| crystal | space group | system | theory | remark | result |
|---|---|---|---|---|---|
| chalcopyrite MgSiN2 | I-42d | (110) surface, 8.2 Å film | PBE | - | ionization potential 5.29 eV |
| Ba₂N (dibarium nitride) | No. 166 | - | PET-OMAD-S (machine-learned potential) | - | E_form -0.50 eV per atom |
| (100) GeSiN₂O surface | No. 4 | 19.2 Å thick film | PBEsol | - | electron affinity χ 3.86 eV |
| (100) ordered NiGe₀.₅Si₀.₅ surface | No. 4 | 4.5 Å thick film | PBE | doubtful: it includes the strain energy of another functional's geometry | specific surface energy 0.51 J m-2 |
| Ba2AlSb | Amm2 | (010) surface, 10.5 Å film | PBE+D3 | - | WF 2.83 eV |
| delafossite CuScO2 | R-3m | neutral O vacancy, 28-atom cell, from the pure elements | PBE | - | energy of formation 5.16 eV |
| (10-10) L11 NiCu surface | - | 5.7 Å thick film | AM05 | - | mean density of states in a window of roughly ±0.2 eV centred on E_F 1.212 states/eV per atom; spin polarisation in the vicinity of the Fermi level -56.94 %; max. atomic spin moment m_s 0.570 μB |
| Y₂PBr₃ | No. 123 | - | PBE | doubtful: it includes the strain energy of another functional's geometry | E_form -1.51 eV per atom |